Calculated properties

According to r2SCAN, HfO8SiTi2 [Pm] (+1.5% axial strain in the [010] direction) has a reciprocal of the direction-averaged inverse hole effective mass of 1.770 mₑ, a total energy per atom referenced to zero strain of 2.614 meV per atom and a stress along the uniaxial loading direction (positive for tension) of 5.594 GPa.
According to PET-OMat-S (machine-learned potential), CoGePdSi [Pmn21] (remark: without LO-TO splitting) has a highest optical phonon frequency at Γ of 347 cm^-1.
Experimentally, PbS (Fm-3m) at ambient pressure has a transverse speed of sound of 1900 m/s (300 K, ultrasonic pulse-echo). Experimentally, PbS (cubic, Fm-3m) at ambient pressure has a Debye temperature of 227 K (single crystal). Experimentally, PbS (galena, Fm-3m) at ambient pressure has a longitudinal speed of sound of 3.77 km/s (mean value for mineral). At the PBE level, rock-salt PbS (under 4 GPa pressure) shows a polycrystalline P-wave velocity of 3.824 km/s, a transverse sound velocity vt of the polycrystalline aggregate of 2.078 km/s and an elastic-constant Debye temperature TD of 235.1 K.
At the rigid-ion Morse (force field) level, GeO4Si [Fmmm] (under 4 GPa pressure) shows a cell volume per atom of 19 Å3/atom.